First-principles data

* the reaction Cu(P(CH3)3)(Cp)* → Cu(Cp)* + P(CH3)3* on Al-terminated θ-CuAl2(001) precovered with 21.9 Cu per nm², 1.83 nm² cell: rev-vdW-DF2 (remark: the layer has a lower arrangement that the search missed; the layer is metastable) Cu-P distance in the transition state (breaking bond) 2.43 Å, magnitude of the transition state's imaginary frequency (rigid slab) 26 cm-1, net Bader charge on the adsorbate in the transition state -0.02 e, zero-point correction to the forward barrier -0.01 eV